## LaRhSb in P63/mmc, hexagonal
r2SCAN+rVV10 results
PDOS(EF) of lanthanum 5d orbitals per eV per atom of La: 0.62
PDOS(EF) of lanthanum 4f orbitals per eV per atom of La: 0.12
PDOS(EF) of rhodium 4d orbitals per eV per atom of Rh: 1.50
PDOS(EF) of antimony 5s orbitals per eV per atom of Sb: 0.018
PDOS(EF) of antimony 5p orbitals per eV per atom of Sb: 0.98

## TlMnSbS3 in P21/m, monoclinic
r2SCAN+rVV10 shifted to the HSE06 gap results
RI at 589 nm (18° from the c axis): 2.97
principal refractive index at 589 nm (20° from a): 3.43
refractive index n along [010] at λ = 589 nm: 3.50

## SrMn2F6 in P-31m, trigonal
r2SCAN+U results
mn* parallel to the (001) plane: 0.53 m₀
electron effective mass along the c axis: 0.57 m₀

## YHf2Cu4Si4 in Immm, orthorhombic
r²SCAN results
mean Y Bader volume: 14.6 Å^3
mean Hf Bader volume: 13.9 Å^3
mean Cu Bader volume: 13.5 Å^3
mean Si Bader volume: 17.7 Å^3

## MnGaICl4 in C2/m, monoclinic
r2SCAN+U+rVV10 results
effective electron mass at 5° to the ab-plane normal: 0.44 m₀
conduction-band effective mass along b: 0.60 m₀
effective electron mass at 5° to the a direction: 0.92 m₀

## Ca2RhCuGa in Imm2
r²SCAN results
V/N: 21 Å³/atom

## Ca2Ag5Zn5 in Pmmm, orthorhombic
r²SCAN results
remark: metallic, and in good metals electrons carry most of the heat
B/G: 2.52
longitudinal speed of sound: 4.08 km/s
transverse sound velocity: 2.08 km/s
average acoustic velocity: 2.33 km/s
characteristic Debye temperature Θ: 261 K
κL,min: 0.65 W/m-K

## ScMgIn in P63/mmc, hexagonal
r²SCAN results
bulk resistivity times mean free path along the axis where the product is largest: 43.2 ×10⁻¹⁶ Ω m²

## Zn3(PO4)2 in P21/c, monoclinic
r²SCAN results
me*: 0.43 m₀

## La3AlTiSe7 in P63
r2SCAN+rVV10 results
dE_g/dP: -17.5 meV/GPa
computed dE_g/d ln V: 0.91 eV
computed hydrostatic deformation potential of the lowest direct gap (dE/d ln V): 0.79 eV
log-log slope of magnetic moment versus volume: 0.04
modulus of hydrostatic compression: 52.1 GPa

## Ca2MnIr3Si4 in P-4m2, tetragonal
r²SCAN results
maximum local spin magnetic moment μ_spin within a sphere: 3.11 μ_B

## IrPd2In4 in I4/mmm, tetragonal
r²SCAN results
CIELAB lightness L*: 72
CIE a*: 0.00
yellowness (b*): -2
chroma C*: 2